When CdO₃P (R3) (+2.4% uniaxial strain along [0001], other dimensions held) is calculated with PBE (remark: doubtful), the hole effective mass mh* harmonically averaged over directions is 5.834 m0.
We ran PBEsol on ordered Mg₀.₇₅Zn₀.₂₅S (C2/m) (-2.4% biaxial strain in the (010) plane) and found that its hole effective mass mh* harmonically averaged over directions is 0.629 m0, its energy difference ΔE with respect to the unstrained lattice is 11.25 meV atom⁻¹ and its average in-plane stress (tensile positive) is -4.460 GPa.
When MoNa₂O₆Ti (Pmm2) is calculated with PBE (remark: doubtful), the hole effective mass mh* harmonically averaged over directions is 1.729 m0.
When PtS₆Sn₂ (P-3m1) is calculated with RPBE (remark: doubtful), the hole effective mass mh* harmonically averaged over directions is 1.644 m0.
When Zn6Te5Se (P31m) is calculated with mBJ, the hole effective mass mh* harmonically averaged over directions is 0.384 m0.
We ran LDA on ordered In₀.₂₅Ga₀.₇₅Te (P3m1) (remark: doubtful: the gap is so narrow that the bands may be inverted) and found that its hole effective mass mh* harmonically averaged over directions is 0.109 m0.
When BaBiO2Cl (Cmcm) (+1% biaxial strain in the (001) plane) is calculated with LDA, the hole effective mass mh* harmonically averaged over directions is 2.589 m0, the energy difference ΔE with respect to the unstrained lattice is 1.205 meV atom⁻¹ and the average in-plane stress (tensile positive) is 0.922 GPa.
We ran PBE on BrClO₅Pb₃W (Cmcm) (-3% biaxial strain in the (010) plane) and found that its hole effective mass mh* harmonically averaged over directions is 0.830 m0, its energy difference ΔE with respect to the unstrained lattice is 9.707 meV atom⁻¹ and its average in-plane stress (tensile positive) is -2.573 GPa.
We ran PBE on CdCuF₃ (P2/m) (remark: doubtful) and found that its hole effective mass mh* harmonically averaged over directions is 3.753 m0.
When AlGaMgO₄ (Imma) is calculated with PBE+D4, the hole effective mass mh* harmonically averaged over directions is 1.647 m0.
We ran PBEsol on Ge₃N₈Zr₃ (Imm2) (remark: doubtful) and found that its hole effective mass mh* harmonically averaged over directions is 0.825 m0.
When Ba₃O₉SrTa₂ (P-3m1) is calculated with PBEsol (remark: doubtful), the hole effective mass mh* harmonically averaged over directions is 1.512 m0.
We ran PBEsol on Ca2TiSnO6 (P4/mmm) and found that its hole effective mass mh* harmonically averaged over directions is 1.165 m0.
When Na2OsO4 (P-62m) (-1.2% biaxial strain in the (0001) plane) is calculated with PBE (remark: doubtful: the gap is so narrow that the bands may be inverted), the hole effective mass mh* harmonically averaged over directions is 1.431 m0.
When ordered MoSSe₀.₅Te₀.₅ (P3m1) is calculated with r2SCAN, the hole effective mass mh* harmonically averaged over directions is 0.902 m0.
When Ca₂In₂O₅ (Ima2) (+1% biaxial strain in the (001) plane) is calculated with PBE (remark: doubtful), the hole effective mass mh* harmonically averaged over directions is 0.908 m0.